SrCaMg4Al4N8 [P1] by PBEsol -> lattice parameter a 5.989 Å, cell parameter along the b axis 6.002 Å, c-axis length 6.574 Å, crystal density 3.379 g/cm^3, nearest-neighbor distance averaged over all atoms 2.000 Å